Computed values

crystal & symmetry & system & functional & remark & result \\
\hline
Sr2CoWO6 & I4/m & - & BLYP & doubtful & density of states N(E) averaged over approximately E$_{F}$ ± 0.2 eV 0.460 states/eV per atom; spin polarization near the Fermi level -92.69 % \\
V$_{3}$MoO$_{8}$ & C2/m & - & DFT (PBEsol) & - & theoretical energy gap 0.00 eV \\
Pd$_{5}$PtMn$_{2}$ & P4/mmm & cell parameters taken from Mn$_{2}$PtNi$_{5}$ & r2SCAN meta-GGA & - & mean nearest-neighbor separation 2.554 angstrom; mean Pd-site bond distance (CN = 12) 2.561 angstrom \\
NbTiSr$_{2}$O$_{6}$ & P4/mmm & +1.5% shear deformation between [110] and [001] & MACE-MPA-0 (machine-learned potential) & - & energy difference ΔE with respect to the unstrained lattice 0.696 meV atom⁻¹; shear stress σ$_{s}$ 1.144 GPa \\